At the MACE-MPA-0 (machine-learned potential) level, a Zn-on-Pt substitution in intermetallic Mg₅YPt in Cmcm, No. 63 (site fraction 1/6) shows a ΔE_sub of 2.09 eV. According to hybrid DFT (HSE06), a Li-on-Ni substitution in cesium nickel sulfide Cs₂Ni₃S₄ in P6₃/mmc, No. 194 (site fraction 1/12) (remark: doubtful: it includes the strain energy of another functional's geometry) has a ΔE_sub of 0.71 eV. According to DFT-PBEsol, an Al-on-Cd substitution (site 3 of 3) in cadmium mercury telluride CdHgTe₂ in P3m1, No. 156 (site fraction 1/9) (remark: doubtful) has a ΔE_sub of 0.39 eV. At the vdW-DF-cx level, In substituting for Ti in AlB2-type TiB2 in P6/mmm (1 in 8) (remark: doubtful: it includes the strain energy of another functional's geometry) shows a ΔE_sub of 6.79 eV. According to MACE-MPA-0 (machine-learned potential), a Cl-on-Se substitution (next to 2 Sc and 4 Y) in yttrium scandium selenide YScSe₂ in P4/mmm, No. 123 (site fraction 1/16) has a ΔE_sub of 0.93 eV. At the PET-MAD-S 1.6 (machine-learned potential) level, an Ag-on-Cu substitution in copper tin sulfide CuSn₂S₄ in I4₁/amd, No. 141 (site fraction 1/4) shows a ΔE_sub of 0.40 eV. According to PET-OMat-S (machine-learned potential), Ti substituting for Nb in FeNbGe2 in P4/nmm (1 in 8) has a ΔE_sub of -0.46 eV. According to hybrid DFT (HSE06), Pt substituting for Zr in BaZrO3 in I4/mcm (1 in 8) (remark: doubtful) has a ΔE_sub of 9.13 eV. At the PET-MAD-S 1.6 (machine-learned potential) level, a Sn-on-Sb substitution in calcium indium antimonide Ca₄InSb in P4/mmm, No. 123 (site fraction 1/4) shows a ΔE_sub of 1.18 eV. At the hybrid DFT (HSE06) level, Ru substituting for Co in CoPdGe4 in R-3m (1 in 4) shows a ΔE_sub of -0.54 eV. According to DFT (LDA), a Hf-on-vanadium substitution in A15 V₃Au in Pm3̄n, No. 223 (site fraction 1/24) (remark: doubtful: it includes the strain energy of another functional's geometry) has a ΔE_sub of -0.21 eV. At the WC level, a Bi-on-Te substitution (next to 3 Cd and 1 Mg) in MgCd₃S₃Te in Cm, No. 8 (site fraction 1/4) (remark: doubtful: it includes the strain energy of another functional's geometry) shows a ΔE_sub of 1.76 eV. At the SCAN+rVV10 level, Y substituting for Bi (site 3 of 3) in BiTe in P-3m1 (1 in 18) (remark: doubtful: it includes the strain energy of another functional's geometry) shows a ΔE_sub of -0.75 eV. According to WC, a Mn-on-Sc substitution in 2H-ScCuO₂ (site fraction 1/8) (remark: doubtful: it includes the strain energy of another functional's geometry) has a ΔE_sub of 5.23 eV. According to DFT (LDA), a Sb-on-Te substitution (next to 2 Ga and 1 In) in In₄Ga₂Te₃Se₃ in Cm, No. 8 (site fraction 1/9) (remark: doubtful: it includes the strain energy of another functional's geometry) has a ΔE_sub of 1.14 eV. According to DFT (r2SCAN), Cr substituting for Cu in CuSiO3 in Pmma (1 in 6) (remark: not the ground state; doubtful: it includes the strain energy of another functional's geometry) has a ΔE_sub of -2.03 eV.